Computed values

strained cells' levels (r2SCAN, without spin-orbit coupling) run on wolframite-type indium tantalate, temperature: 300, bands: hse06, carriers: holes, doping: 19 finished: holes' deformation potential = 1.9 eV
DFT (r2SCAN) run on rhombohedral PbGeTe2 (R3m), temperature: 600, carriers: holes, doping: 19 finished: holes' deformation potential = 2.9 eV, electronic permittivity, as AMSET was given it = 29.4
strained cells' levels (r2SCAN, without spin-orbit coupling) run on hexagonal MgHgO2 (P63/mmc), temperature: 300, bands: hse06, carriers: holes, doping: 19 finished: holes' deformation potential = 1.1 eV
strained cells' levels (r2SCAN, without spin-orbit coupling) run on LiI (P4/nmm), temperature: 300, bands: hse06, carriers: holes, doping: 19 finished: holes' deformation potential = 1.0 eV
strained cells' levels (r2SCAN, without spin-orbit coupling) run on rhombohedral CaAl2Se4 (R-3m), temperature: 300, bands: hse06, carriers: holes, doping: 19 finished: holes' deformation potential = 2.0 eV
strained cells' levels (r2SCAN, without spin-orbit coupling) run on tetragonal Li3CuS2 (P-4m2), temperature: 300, bands: hse06, carriers: holes, doping: 19 finished: holes' deformation potential = 1.2 eV
strained cells' levels (r2SCAN, without spin-orbit coupling) run on rhombohedral Sc2GeI2 (R-3m) finished: holes' deformation potential = 2.2 eV
strained cells' levels (r2SCAN, without spin-orbit coupling) run on LiCu3O2 (R-3m), temperature: 300, bands: hse06, carriers: holes, doping: 19 finished: holes' deformation potential = 1.5 eV
strained cells' levels (r2SCAN, without spin-orbit coupling) run on rhombohedral Ge2TeSe (R3m), temperature: 600, bands: hse06, carriers: holes, doping: 19 finished: holes' deformation potential = 3.9 eV
strained cells' levels (r2SCAN, without spin-orbit coupling) run on tetragonal LiSrN (P42/mmc), temperature: 300, bands: hse06, carriers: holes, doping: 19 finished: holes' deformation potential = 1.5 eV
strained cells' levels (r2SCAN, without spin-orbit coupling) run on tetragonal BaPbTi2O6 (P4mm), temperature: 300, bands: hse06, carriers: holes, doping: 19 finished: holes' deformation potential = 0.9 eV
strained cells' levels (r2SCAN, without spin-orbit coupling) run on orthorhombic KY2CuS4 (Cmcm), temperature: 300, bands: hse06, carriers: holes, doping: 19 finished: holes' deformation potential = 2.2 eV
strained cells' levels (r2SCAN, without spin-orbit coupling) run on hexagonal NaScS2 (P63/mmc), temperature: 300, bands: hse06, carriers: holes, doping: 19 finished: holes' deformation potential = 2.8 eV
DFT (r2SCAN) run on rhombohedral NaSbTe2 (R-3m), temperature: 600, carriers: holes, doping: 19 finished: holes' deformation potential = 2.2 eV, electronic permittivity, as AMSET was given it = 14.1